First-principles data

r2SCAN meta-GGA run on hcp Fe (P63/mmc, #194), aluminum substitutional (Al_Fe), 1/36 substitution finished: DOS within ~0.4 eV of EF = 0.987 states/eV per atom, spin polarization near the Fermi level = -69.93 %, largest on-site spin moment = 2.628 μ_B
r2SCAN meta-GGA run on monoclinic Pt2Ni5 (C2/m, #12), (001) facet, 17.0 Å thick film finished: specific surface energy = 2.43 J/m^2
DFT-LDA run on trigonal MgCdSSe (P3m1, #156), antimony replacing sulfur (Sb_S) (next to 3 Cd and 1 Mg), 1/8 substitution (remark: doubtful: the moment doesn't fit the electron count, so bands are partly filled on this k-mesh) finished: net spin magnetic moment per cell = 0.559 μ_B, largest on-site spin moment = 0.312 μ_B
N12 run on monoclinic Pb6S5 (C2/m, #12), (110) facet, 5.9 Å thick film (remark: doubtful: the average over energy may be far from the value at the Fermi level itself, and can even change the other way) finished: DOS within ~0.2 eV of EF = 0.353 states/eV per atom
MACE-MPA-0 (machine-learned potential) run on tetragonal Co2Pt (I4/mmm, #139) finished: enthalpy of formation = -0.05 eV atom⁻¹
DFT (PBEsol) run on Ba2TiSnO6 (Amm2), neutral Cu interstitial, 30-atom cell (remark: doubtful) finished: net spin magnetic moment per cell = 0.250 μ_B, largest on-site spin moment = 0.065 μ_B
r2SCAN meta-GGA run on monoclinic RbVP2S7 (C2, #5), bromine replacing sulfur (Br_S) (site 2 of 4), 1/28 substitution finished: unit cell dimension a = 8.659 Å, b-axis lattice constant = 9.800 Å, c lattice constant = 6.595 Å, average distance from the impurity site to its closest neighbour = 2.352 Å, volume change per atom = 1.440 %
DFT (PBEsol) run on rhombohedral AgCu2Al4 (R-3m, #166), neutral vacant silver site (Va_Ag), 28-atom supercell finished: DOS within ~0.4 eV of EF = 0.293 states/eV per atom